Relaxed structures from a DFT study of Ga on Si's site at the Frank partial of vacancy type in Si (Fd-3m)

They can include metastable forms and reference structures, such as a clean host or a free molecule. Learned potentials proposed many of the starting structures, and made any amorphous part.

The defect in the dipole's cell (GaSi615, charge -1), relaxed in r2SCAN:
616
Lattice="21.269 -20.057 -2.2998 19.0102 20.057 1.6686 0 0 15.3992" pbc="T T T"
Si 31.863 -7.048 -0.558
Si 34.042 -6.048 -0.587
Si 34.052 -3.655 -0.614
Si 29.584 -3.136 -0.61
Si 36.285 -2.786 -0.624
Si 23.001 -13.381 -0.361
Si 23.031 -11.029 -0.366
Si 29.717 -10.591 -0.447
Si 25.259 -10.154 -0.395
Si 25.291 -7.795 -0.395
Si 20.736 -7.297 -0.357
Si 27.48 -6.789 -0.435
Si 20.729 -4.99 -0.352
Si 27.51 -4.414 -0.419
Si 22.929 -4.212 -0.361
Si 18.592 -1.136 -0.364
Si 18.455 -17.275 -0.335
Si 20.724 -16.523 -0.343
Si 20.746 -14.172 -0.341
Si 16.184 -13.327 -0.306
Si 16.199 -10.964 -0.296
Si 18.481 -10.342 -0.33
Si 18.497 -8.024 -0.337
Si 14.018 -6.885 -0.294
Si 14.035 -4.551 -0.329
Si 16.34 -4.171 -0.344
Si 22.754 -1.932 -0.288
Si 11.76 -9.722 -0.198
Si 11.73 -7.334 -0.165
Si 24.862 -1.11 -0.215
Si 7.361 -6.056 -0.086
Si 24.84 1.156 -0.117
Si 7.394 -3.637 -0.044
Si 9.663 -2.889 -0.049
Si 2.823 -0.38 0.041
Si 27.118 1.395 0.037
Si 7.315 0.44 0.129
Si 9.549 -0.349 0.24
Si 30.731 0.371 1.067
Si 32.968 -0.419 1.184
Si 30.734 -3.884 1.316
Si 32.914 -2.859 1.303
Si 13.177 -1.369 1.278
Si 39.706 -0.378 1.302
Si 37.459 0.397 1.276
Si 30.724 -6.314 1.369
Si 15.455 -1.138 1.435
Si 30.603 2.922 1.369
Si 32.884 3.648 1.354
Si 32.919 6.068 1.401
Si 26.373 -13.251 1.537
Si 26.401 -10.874 1.525
Si 28.58 -9.872 1.484
Si 28.617 -7.482 1.478
Si 24.125 -7.132 1.538
Si 26.312 -3.853 1.529
Si 15.429 1.127 1.531
Si 28.553 7.358 1.488
Si 28.519 9.741 1.522
Si 21.871 -17.285 1.578
Si 24.127 -16.486 1.57
Si 17.32 -14.126 1.612
Si 24.146 -14.122 1.56
Si 19.597 -13.423 1.588
Si 19.625 -11.084 1.59
Si 21.879 -10.313 1.564
Si 15.108 -10.1 1.637
Si 21.898 -7.981 1.563
Si 15.106 -7.755 1.625
Si 17.395 -7.244 1.591
Si 17.417 -4.946 1.582
Si 24.123 -4.805 1.555
Si 19.635 -4.226 1.577
Si 12.966 -3.658 1.594
Si 19.605 -1.921 1.57
Si 21.747 -1.148 1.632
Si 17.537 1.949 1.607
Si 26.264 6.902 1.618
Si 21.802 10.357 1.65
Si 24.084 10.977 1.616
Si 24.096 13.339 1.624
Si 12.835 -10.654 1.71
Si 26.069 -1.566 1.716
Si 21.697 1.152 1.684
Si 17.357 4.228 1.68
Si 23.935 4.189 1.671
Si 12.774 4.423 1.738
Si 26.234 4.568 1.658
Si 19.556 5.005 1.671
Si 19.548 7.312 1.677
Si 14.993 7.809 1.714
Si 21.787 8.038 1.657
Si 15.025 10.169 1.714
Si 17.253 11.044 1.685
Si 17.282 13.396 1.681
Si 19.538 14.188 1.661
Si 19.567 16.538 1.667
Si 21.84 17.292 1.659
Si 8.413 -6.999 1.825
Si 10.659 -6.374 1.785
Si 10.662 -3.955 1.834
Si 23.839 1.918 1.786
Si 12.803 6.801 1.753
Si 10.568 10.604 1.767
Si 3.979 -3.552 1.909
Si 6.25 -2.802 1.898
Si 3.999 2.803 1.943
Si 10.694 3.147 1.932
Si 6.234 3.664 1.934
Si 6.244 6.059 1.909
Si 8.421 7.061 1.877
Si 6.198 -0.388 2.028
Si 27.683 0.14 2.019
Si 3.962 0.409 1.978
Si 10.567 0.681 2.222
Si 29.722 -0.662 2.94
Si 12.604 -0.12 3.145
Si 34.083 0.406 3.137
Si 34.048 -3.646 3.232
Si 29.592 -3.13 3.234
Si 36.284 -2.785 3.225
Si 36.32 -0.391 3.19
Si 31.864 -7.048 3.292
Si 34.04 -6.042 3.26
Si 34.028 2.821 3.266
Si 36.302 3.567 3.259
Si 29.625 3.966 3.34
Si 31.867 7.014 3.345
Si 29.718 -10.59 3.402
Si 27.482 -6.786 3.415
Si 27.511 -4.407 3.43
Si 16.45 -1.902 3.381
Si 29.621 6.388 3.385
Si 18.441 -17.275 3.51
Si 20.716 -16.523 3.502
Si 20.744 -14.172 3.508
Si 23 -13.381 3.488
Si 16.185 -13.327 3.546
Si 23.031 -11.028 3.484
Si 18.48 -10.343 3.52
Si 25.259 -10.153 3.455
Si 18.497 -8.024 3.513
Si 25.292 -7.794 3.455
Si 20.736 -7.297 3.493
Si 20.728 -4.99 3.499
Si 14.035 -4.551 3.521
Si 16.34 -4.172 3.506
Si 22.928 -4.213 3.489
Si 18.592 -1.137 3.485
Si 18.542 1.163 3.536
Si 14.22 1.583 3.451
Si 25.176 7.77 3.546
Si 25.173 10.115 3.534
Si 27.445 10.671 3.462
Si 16.199 -10.964 3.555
Si 14.018 -6.886 3.556
Si 22.752 -1.933 3.562
Si 24.86 -1.112 3.636
Si 20.683 1.935 3.599
Si 27.318 3.676 3.579
Si 13.973 3.868 3.638
Si 20.645 4.242 3.595
Si 16.16 4.82 3.614
Si 22.86 4.961 3.593
Si 16.159 7.148 3.631
Si 22.887 7.259 3.58
Si 18.385 7.996 3.606
Si 18.404 10.329 3.605
Si 13.885 10.888 3.646
Si 20.658 11.099 3.579
Si 13.912 13.264 3.634
Si 20.684 13.438 3.581
Si 16.138 14.139 3.609
Si 22.961 14.141 3.557
Si 16.159 16.503 3.601
Si 18.418 17.302 3.595
Si 11.76 -9.722 3.654
Si 11.729 -7.333 3.685
Si 24.833 1.154 3.733
Si 11.668 7.497 3.691
Si 11.705 9.886 3.685
Si 7.36 -6.052 3.764
Si 7.393 -3.635 3.806
Si 9.663 -2.888 3.801
Si 9.562 6.327 3.8
Si 2.823 -0.38 3.891
Si 0.576 0.394 3.867
Si 27.111 1.385 3.891
Si 7.37 2.877 3.862
Si 9.55 3.895 3.85
Si 7.315 0.44 3.979
Si 9.55 -0.348 4.09
Si 30.733 0.365 4.927
Si 32.97 -0.421 5.039
Si 13.177 -1.369 5.127
Si 37.458 0.397 5.128
Si 30.724 -6.312 5.217
Si 30.734 -3.879 5.167
Si 32.916 -2.86 5.156
Si 39.706 -0.377 5.152
Si 30.616 2.906 5.219
Si 32.888 3.65 5.214
Si 28.58 -9.872 5.333
Si 28.617 -7.482 5.328
Si 15.454 -1.139 5.285
Si 32.919 6.07 5.256
Si 28.555 7.347 5.336
Si 21.87 -17.285 5.422
Si 24.127 -16.486 5.416
Si 24.146 -14.122 5.41
Si 19.597 -13.423 5.438
Si 26.373 -13.251 5.386
Si 19.624 -11.084 5.44
Si 26.401 -10.874 5.374
Si 21.878 -10.313 5.414
Si 21.898 -7.981 5.413
Si 17.395 -7.244 5.442
Si 24.125 -7.132 5.388
Si 17.416 -4.946 5.432
Si 24.123 -4.805 5.404
Si 19.634 -4.227 5.427
Si 26.312 -3.853 5.38
Si 12.966 -3.658 5.444
Si 19.605 -1.921 5.42
Si 15.429 1.127 5.381
Si 28.521 9.735 5.367
Si 17.319 -14.126 5.464
Si 15.108 -10.101 5.488
Si 15.106 -7.756 5.475
Si 21.746 -1.148 5.483
Si 21.696 1.152 5.534
Si 17.536 1.949 5.457
Si 17.352 4.227 5.53
Si 23.943 4.187 5.514
Si 26.25 4.563 5.504
Si 19.55 5.006 5.521
Si 26.265 6.899 5.466
Si 19.546 7.313 5.527
Si 21.785 8.04 5.506
Si 21.8 10.358 5.499
Si 17.253 11.044 5.535
Si 24.082 10.979 5.466
Si 24.096 13.341 5.473
Si 17.283 13.396 5.531
Si 19.539 14.188 5.511
Si 19.567 16.538 5.517
Si 21.84 17.292 5.51
Si 12.835 -10.654 5.562
Si 10.658 -6.374 5.636
Si 26.066 -1.567 5.568
Si 23.838 1.916 5.639
Si 12.774 4.423 5.588
Si 12.803 6.801 5.603
Si 14.993 7.808 5.564
Si 15.026 10.168 5.565
Si 10.569 10.604 5.617
Si 8.413 -6.998 5.671
Si 10.662 -3.955 5.684
Si 6.25 -2.802 5.748
Si 8.422 7.061 5.727
Si 3.98 -3.552 5.759
Si 3.962 0.409 5.828
Si 4.003 2.803 5.793
Si 10.694 3.147 5.782
Si 6.236 3.664 5.784
Si 6.244 6.059 5.759
Si 6.199 -0.388 5.878
Si 27.682 0.137 5.875
Si 10.567 0.681 6.072
Si 29.72 -0.664 6.8
Si 36.319 -0.391 7.042
Si 12.604 -0.12 6.995
Si 34.081 0.405 6.994
Si 31.865 -7.05 7.139
Si 34.041 -6.043 7.109
Si 34.049 -3.647 7.085
Si 29.593 -3.132 7.087
Si 36.284 -2.786 7.076
Si 34.028 2.82 7.128
Si 36.301 3.566 7.112
Si 16.45 -1.902 7.231
Si 29.624 3.965 7.181
Si 29.621 6.388 7.236
Si 31.867 7.013 7.2
Si 20.722 -16.522 7.348
Si 23.001 -13.38 7.337
Si 23.031 -11.028 7.333
Si 29.717 -10.591 7.251
Si 25.259 -10.153 7.304
Si 25.292 -7.794 7.305
Si 20.736 -7.297 7.343
Si 27.482 -6.786 7.265
Si 20.728 -4.99 7.348
Si 27.511 -4.408 7.28
Si 22.928 -4.212 7.339
Si 18.592 -1.136 7.335
Si 14.22 1.583 7.301
Si 27.445 10.672 7.307
Si 18.453 -17.275 7.356
Si 20.746 -14.171 7.358
Si 16.183 -13.327 7.398
Si 16.199 -10.965 7.406
Si 18.48 -10.343 7.37
Si 18.497 -8.024 7.363
Si 14.018 -6.885 7.406
Si 14.035 -4.551 7.37
Si 16.34 -4.171 7.356
Si 22.751 -1.933 7.412
Si 18.541 1.163 7.386
Si 20.683 1.936 7.45
Si 27.318 3.674 7.432
Si 20.644 4.242 7.44
Si 22.859 4.961 7.434
Si 22.887 7.259 7.427
Si 25.176 7.77 7.395
Si 25.173 10.114 7.381
Si 20.658 11.099 7.43
Si 20.684 13.438 7.431
Si 22.962 14.141 7.407
Si 18.417 17.302 7.444
Si 11.76 -9.722 7.505
Si 11.729 -7.334 7.535
Si 24.858 -1.111 7.489
Si 13.972 3.868 7.489
Si 16.161 4.82 7.466
Si 16.16 7.147 7.481
Si 11.669 7.495 7.54
Si 18.386 7.996 7.457
Si 11.706 9.885 7.534
Si 18.404 10.328 7.455
Si 13.885 10.889 7.494
Si 13.911 13.267 7.482
Si 16.138 14.139 7.459
Si 16.158 16.503 7.451
Si 7.361 -6.056 7.615
Si 24.835 1.154 7.586
Si 7.394 -3.637 7.656
Si 9.663 -2.889 7.651
Si 2.823 -0.38 7.741
Si 0.577 0.394 7.716
Si 27.113 1.382 7.747
Si 7.37 2.877 7.713
Si 9.55 3.895 7.7
Si 9.562 6.327 7.65
Si 7.315 0.44 7.829
Si 9.55 -0.349 7.94
Si 30.725 0.365 8.788
Si 32.964 -0.421 8.895
Si 30.737 -3.891 9.015
Si 32.914 -2.861 9.008
Si 13.177 -1.37 8.977
Si 39.706 -0.378 9.001
Si 37.46 0.397 8.978
Si 30.726 -6.318 9.064
Si 15.454 -1.139 9.135
Si 30.603 2.916 9.07
Si 32.883 3.645 9.075
Si 32.919 6.066 9.111
Si 26.373 -13.251 9.236
Si 26.4 -10.874 9.224
Si 28.58 -9.873 9.183
Si 28.617 -7.483 9.177
Si 24.125 -7.132 9.238
Si 26.312 -3.853 9.23
Si 15.429 1.127 9.231
Si 28.552 7.359 9.184
Si 28.518 9.742 9.212
Si 21.867 -17.285 9.274
Si 24.124 -16.486 9.267
Si 17.321 -14.126 9.314
Si 24.145 -14.123 9.26
Si 19.597 -13.422 9.287
Si 19.626 -11.083 9.29
Si 21.88 -10.313 9.263
Si 15.108 -10.099 9.338
Si 21.899 -7.98 9.263
Si 15.107 -7.755 9.325
Si 17.396 -7.243 9.291
Si 17.417 -4.946 9.281
Si 24.124 -4.805 9.254
Si 19.635 -4.226 9.277
Si 12.966 -3.658 9.294
Si 19.605 -1.92 9.27
Si 21.747 -1.148 9.333
Si 17.536 1.949 9.307
Si 26.235 4.567 9.349
Si 26.265 6.901 9.313
Si 21.802 10.357 9.349
Si 24.084 10.977 9.315
Si 24.096 13.339 9.323
Si 12.836 -10.659 9.411
Si 26.067 -1.566 9.418
Si 21.697 1.152 9.384
Si 17.357 4.227 9.38
Si 23.934 4.19 9.358
Si 12.774 4.423 9.439
Si 19.556 5.005 9.372
Si 19.548 7.312 9.376
Si 14.993 7.808 9.413
Si 21.787 8.038 9.357
Si 15.025 10.168 9.413
Si 17.253 11.044 9.385
Si 17.283 13.396 9.38
Si 19.539 14.188 9.361
Si 19.567 16.538 9.366
Si 21.84 17.292 9.359
Si 8.414 -7.003 9.523
Si 10.659 -6.375 9.485
Si 10.662 -3.955 9.534
Si 23.838 1.919 9.49
Si 12.803 6.801 9.453
Si 10.569 10.602 9.464
Si 3.98 -3.553 9.609
Si 6.25 -2.803 9.598
Si 3.999 2.803 9.642
Si 10.694 3.147 9.632
Si 6.234 3.664 9.634
Si 6.244 6.059 9.608
Si 8.421 7.061 9.576
Si 6.198 -0.389 9.728
Si 27.689 0.131 9.731
Si 3.962 0.409 9.678
Si 10.567 0.681 9.922
Si 29.719 -0.696 10.654
Si 12.604 -0.12 10.845
Si 34.081 0.406 10.848
Si 34.052 -3.656 10.932
Si 29.589 -3.148 10.928
Si 36.285 -2.786 10.925
Si 36.318 -0.392 10.89
Si 31.863 -7.049 10.991
Si 34.042 -6.048 10.957
Si 34.047 2.824 10.983
Si 36.312 3.565 10.951
Si 29.612 3.987 11.021
Si 29.717 -10.591 11.102
Si 27.48 -6.79 11.115
Si 27.51 -4.415 11.129
Si 16.451 -1.902 11.081
Si 29.615 6.387 11.071
Si 31.864 7.009 11.054
Si 18.444 -17.276 11.209
Si 20.716 -16.523 11.202
Si 20.744 -14.172 11.208
Si 23 -13.381 11.188
Si 16.186 -13.316 11.246
Si 23.031 -11.029 11.183
Si 18.486 -10.337 11.22
Si 25.259 -10.155 11.154
Si 18.501 -8.02 11.213
Si 25.291 -7.796 11.155
Si 20.739 -7.294 11.192
Si 20.73 -4.988 11.198
Si 14.035 -4.551 11.22
Si 16.34 -4.171 11.206
Si 22.93 -4.21 11.189
Si 18.592 -1.136 11.185
Si 18.542 1.164 11.236
Si 14.22 1.583 11.151
Si 25.179 7.768 11.246
Si 25.174 10.113 11.232
Si 27.448 10.666 11.16
Si 16.207 -10.958 11.254
Si 14.018 -6.886 11.255
Si 22.754 -1.931 11.262
Si 24.861 -1.108 11.339
Si 20.684 1.936 11.3
Si 27.32 3.689 11.263
Si 13.973 3.869 11.339
Si 20.65 4.242 11.293
Si 16.162 4.82 11.315
Si 22.867 4.96 11.289
Si 16.16 7.148 11.331
Si 22.889 7.258 11.278
Si 18.386 7.995 11.306
Si 18.405 10.328 11.305
Si 13.885 10.887 11.343
Si 20.659 11.098 11.279
Si 13.912 13.263 11.33
Si 20.685 13.437 11.281
Si 16.138 14.139 11.308
Si 22.962 14.14 11.257
Si 16.159 16.502 11.301
Si 18.417 17.301 11.294
Si 11.76 -9.724 11.353
Si 11.729 -7.335 11.385
Si 24.844 1.158 11.432
Si 11.668 7.496 11.39
Si 11.705 9.886 11.384
Si 7.361 -6.056 11.464
Si 7.394 -3.638 11.506
Si 9.663 -2.889 11.501
Si 9.562 6.327 11.5
Si 2.823 -0.38 11.591
Si 0.576 0.394 11.566
Si 27.122 1.397 11.591
Si 7.369 2.877 11.562
Si 9.549 3.895 11.55
Si 7.315 0.44 11.679
Si 9.549 -0.349 11.79
Si 30.731 0.335 12.617
Si 32.96 -0.45 12.736
Si 13.177 -1.37 12.827
Si 37.458 0.396 12.827
Si 30.723 -6.312 12.918
Si 30.733 -3.882 12.869
Si 32.924 -2.875 12.856
Si 39.705 -0.378 12.852
Ga 30.609 2.88 12.922
Si 32.911 3.647 12.917
Si 28.58 -9.873 13.033
Si 28.618 -7.484 13.028
Si 15.454 -1.139 12.985
Si 32.935 6.058 12.956
Si 28.559 7.342 13.036
Si 21.868 -17.285 13.124
Si 24.125 -16.486 13.117
Si 24.145 -14.123 13.109
Si 19.598 -13.422 13.138
Si 26.373 -13.251 13.086
Si 19.627 -11.083 13.139
Si 26.4 -10.874 13.074
Si 21.88 -10.312 13.113
Si 21.9 -7.98 13.113
Si 17.396 -7.243 13.141
Si 24.126 -7.132 13.088
Si 17.418 -4.945 13.131
Si 24.126 -4.804 13.103
Si 19.635 -4.225 13.126
Si 26.314 -3.85 13.08
Si 12.966 -3.658 13.144
Si 19.606 -1.92 13.12
Si 15.429 1.127 13.081
Si 28.522 9.729 13.066
Si 17.322 -14.127 13.161
Si 15.109 -10.099 13.186
Si 15.107 -7.755 13.175
Si 21.748 -1.147 13.183
Si 21.7 1.153 13.233
Si 17.536 1.949 13.157
Si 17.357 4.228 13.23
Si 23.95 4.189 13.213
Si 26.256 4.564 13.202
Si 19.556 5.005 13.221
Si 26.268 6.899 13.165
Si 19.548 7.312 13.226
Si 21.788 8.038 13.206
Si 21.802 10.356 13.199
Si 17.253 11.044 13.235
Si 24.084 10.977 13.165
Si 24.097 13.339 13.173
Si 17.282 13.396 13.23
Si 19.538 14.187 13.21
Si 19.567 16.538 13.217
Si 21.84 17.292 13.209
Si 12.836 -10.658 13.259
Si 10.659 -6.375 13.334
Si 26.076 -1.562 13.267
Si 23.842 1.918 13.336
Si 12.774 4.423 13.288
Si 12.803 6.801 13.303
Si 14.993 7.809 13.263
Si 15.025 10.168 13.263
Si 10.568 10.604 13.316
Si 8.414 -7.003 13.372
Si 10.662 -3.955 13.384
Si 6.25 -2.803 13.448
Si 8.421 7.061 13.426
Si 3.98 -3.553 13.459
Si 3.962 0.409 13.528
Si 3.999 2.803 13.492
Si 10.694 3.147 13.482
Si 6.233 3.664 13.483
Si 6.243 6.059 13.458
Si 6.198 -0.389 13.578
Si 27.697 0.142 13.57
Si 10.567 0.681 13.772
Si 29.728 -0.684 14.484
Si 36.315 -0.391 14.739
Si 12.604 -0.12 14.694
Si 34.079 0.407 14.679
Si 34.051 2.825 14.813
Si 36.315 3.564 14.82
Si 16.451 -1.901 14.93
Si 29.604 3.986 14.895
Si 31.864 7.009 14.89
Si 14.22 1.583 15.001
Si 29.615 6.387 14.95
Si 27.448 10.666 15.009
Si 18.543 1.164 15.086
Si 20.685 1.936 15.148
Si 27.316 3.692 15.147
Si 20.651 4.242 15.142
Si 22.868 4.96 15.137
Si 22.889 7.258 15.128
Si 25.179 7.768 15.094
Si 25.174 10.113 15.082
Si 20.659 11.098 15.129
Si 20.684 13.437 15.131
Si 22.962 14.14 15.106
Si 18.417 17.302 15.144
Si 13.973 3.869 15.189
Si 16.162 4.82 15.165
Si 16.16 7.148 15.181
Si 11.668 7.497 15.24
Si 18.386 7.996 15.156
Si 11.705 9.887 15.235
Si 18.404 10.328 15.155
Si 13.884 10.889 15.194
Si 13.91 13.265 15.182
Si 16.138 14.139 15.158
Si 16.159 16.502 15.15
Si 9.562 6.327 15.35
Si 0.576 0.394 15.416
Si 7.369 2.877 15.412
Si 9.549 3.895 15.4
